Simulation summary

At the r2SCAN+U shifted to the HSE06 gap level, the cesium uranium bromide CsUBr$_{5}$ (C2/c) shows a photon energy hν at the 1 per micron onset of direct absorption of 3.75 eV, a calculated absorption onset relative to the band gap of 0.57 eV, a photon energy hν at the 10 per micron onset of direct absorption of 4.05 eV, an α at 589 nm (direct transitions only) of 0.00 per μm and a η$_{max}$ of an ideal 0.5 μm thick solar cell (direct transitions only) of 0.6 %.

At the DFT-r2SCAN level, Pu$_{2}$Zn$_{17}$ intermetallic (R$\bar{3}$m) shows a formation enthalpy of -0.22 eV atom⁻¹.

According to DFT-r2SCAN, ZrNb$_{2}$Ga$_{4}$ intermetallic (I4/mmm) has an interband imaginary permittivity ε″ at 3 eV of 17 and an interband imaginary permittivity ε″ at 5 eV of 11.

At the DFT-r2SCAN level, the thallium neptunium titanium oxide TlNpTiO$_{6}$ (P312) shows a mean atomic volume of 16.8 Å³/atom.

According to r2SCAN+U, the iron vanadium oxide FeV$_{2}$O$_{6}$ (P$\bar{1}$) has a formation energy relative to the convex hull of 26 meV/atom and a theoretical density of 4.16 g/cm^3.

According to r2SCAN+rVV10, Ba6TeSe3S2 (C2/m) has a m$_{e}$* of 0.42 m0.

At the DFT-r2SCAN level, Ca2ScGaSe5 (Cmc21) shows a magnitude of the Ga quadrupole coupling constant of 19.0 MHz and a position of the highest-frequency peak in the gallium NQR spectrum of 10.3 MHz.

According to r2SCAN+rVV10, Y$_{7}$C$_{3}$OI$_{6}$ (Pmma) has an I 5p orbital occupancy per atom of 5.3 and an occupied I 5p band centre relative to E$_{F}$ of -4.15 eV.